Calculated properties

crystal	space group	case	method	remark	result
RuOF2	Cc, No. 9	-	r²SCAN	-	bulk modulus 63 GPa
Ca4Ba3H12BrCl	P-6, No. 174	-	the study of doping limits (r2SCAN, against HSE06's band edges)	-	p-type pinning level E_pin − E_VBM 2.99 eV; upper limit of the Fermi level under n-type doping, measured down from the CBM 0.46 eV
Y3Ge2(0001) surface	R-3, No. 148	-	PBEsol	-	E_surf 1.03 J m⁻²
CsBa3CN5F4	P-42_1m, No. 113	-	r2SCAN+rVV10	-	atomic volume 18.8 Å³ per atom
Rh5Cu3Ga11	R3m	(10-17) surface	r²SCAN	-	E_surf 1.32 J m⁻²
AgSmTe2	P2_1/c, No. 14	-	HSE06	4f levels left out	calculated minimum vertical gap between the valence and conduction bands 1.34 eV; calculated fundamental gap including spin–orbit effects 1.12 eV
TlHg4K7Te4	P-43m, No. 215	-	r2SCAN+rVV10	-	formation energy per atom -0.81 eV/atom
GaRh3As2	P2_1/m, No. 11	-	r2SCAN+rVV10	-	G 68 GPa; E-modulus 180 GPa
Th5AgIn2	I4/mcm	(111) surface	r²SCAN	-	work function Φ 3.47 eV
Ni6Ge3Sb(011) surface	Amm2, No. 38	-	RPBE	-	RPBE adsorption energy of H -0.44 eV; RPBE adsorption energy of S -1.01 eV; RPBE adsorption energy difference E_ads(H) − E_ads(S) 0.58 eV
Sn2Sr6O	P2_1/c, No. 14	-	r²SCAN	-	density 4.38 g cm⁻³; decomposition energy (negative if stable) 68 meV per atom; cohesive energy 3.35 eV/atom
ScCu2YTe2Se2	R3m, No. 160	-	HSE06	-	calculated minimum vertical gap between the valence and conduction bands 1.91 eV; calculated fundamental gap including spin–orbit effects 1.16 eV; density 5.55 g cm⁻³; decomposition energy (negative if stable) 38 meV per atom